Calculated properties

Calculations on amorphous indium antimony oxide (In:Sb = 5:1 in atomic ratio) with interstitial hydrogen (charge state -1, H forms a hydroxyl on an O with two In neighbours (2.15, 2.16 Å), nearest other O 1.59 Å from H) with r2SCAN (remark: a learned potential made the glass; this method's wavenumbers just missed their lab check) yield a harmonic O-H stretching frequency of 2816 cm^-1, an O-H bond length of 1.011 Å and a Bader charge of H of 0.62 e.

With r2SCAN, we obtain for H interstitial in amorphous In-Hf-Zn-O (In:Hf:Zn = 3:1:2) (in charge state -1, bonded as H–O(Zn)(In)2 with O–Zn 1.96 Å and O–In 2.23, 2.25 Å, next O 1.79 Å from H) (remark: a learned potential made the glass; this method's wavenumbers just missed their lab check) a harmonic O-H stretching frequency of 3418 cm^-1, an O-H bond length of 0.981 Å and a Bader charge of H of 0.58 e.